Simulation summary

CrCu2NSc (space group P4/mmm, #123)
functional: HSE
remark: doubtful
volume: 13.4 Å³ per atom

SnTaV (space group Imma, #74)
functional: OFR2
volume: 17.2 Å³ per atom